Computed values

Formula & Space group & System & Theory & Result \\
\hline
NaCr3O8 & C2/m & (112) surface, ending in O over O, from the bulk band edges & HSE06 & ionization potential (IP) 8.37 eV \\
Zr$_x$Mn$_{1-x}$O$_2$ (x = 0.75) & P2$_1$/c & random mixed crystal & r²SCAN & average first-neighbour Zr–O interatomic distance 2.13 Å; average first-neighbour Mn–O interatomic distance 1.93 Å \\
InGaZnO$_4$ & P2/m & H$_\text{i}$-v$_\text{Ga}$ associate, ordered alloy structure & HSE06 & metastable (−/2−) CTL above the VBM 1.25 eV; metastable (−/2−) CTL below the CBM 1.74 eV \\
Zn$_2$GeSiP$_4$ (101) surface & I$\bar{4}$ & Zn termination above P and Ge & r²SCAN & work function φ 4.71 eV \\
Zr$_5$Ge$_3$ (10$\bar{1}$1) surface & P6$_3$/mcm & a half-occupied layer of Zr termination above Ge & r²SCAN & isotropic surface stress f (tensile positive) 2.3 N/m \\
Nb$_5$Te$_4$ & I4/m & neutral point defect v$_\text{Nb}$, Wyckoff site 8h, x = 0.31, y = 0.38, z = 0, niobium-rich growth & r²SCAN & energy of formation with atoms fixed at their unrelaxed positions 0.27 eV; total moment difference (final − initial) 0.0 Bohr magnetons \\
alpha-Pa (101) surface & - & Pa termination above Pa & r²SCAN & surface energy per unit area 1.82 J m-2 \\
Y6MnSi2S14 & P3 & (10-10) surface, ending in S over S and Y, from the bulk band edges & r²SCAN & EA 3.87 eV \\